Calculated properties

Nb₄C₅ in I4/m by DFT-PBEsol => DOS near EF (about ±0.4 eV) 0.400 states/eV per atom
NiPt₃Si₄ in P2₁/m by DFT (LDA) => DOS near EF (about ±0.4 eV) 0.272 states/eV per atom
HgCaGeSb₂ in P6̄m2 by DFT-r2SCAN => DOS near EF (about ±0.4 eV) 0.499 states/eV per atom
Pb₂Ag₅O₆ in P3̄1m by PBE+D3(BJ) => DOS near EF (about ±0.4 eV) 0.105 states/eV per atom